Calculated properties

Compound  System  Method  Remark  Energy of the transition state relative to the neutral site alone and HF in the gas [eV]
O vacancy in the vicinity of the a-SiO<sub>2</sub>/a-Al<sub>2</sub>O<sub>3</sub> interface  6.1 Å into the amorphous SiO2 from interface 1, total charge 0, reaction: among the atoms of Si-Si + HF, a step that breaks F-H and forms Si-H and Si-F  HSE06 hybrid DFT  one path at one site in one model; a more direct path may be much lower; may include a change elsewhere in the stack; not checked against measurements  -0.02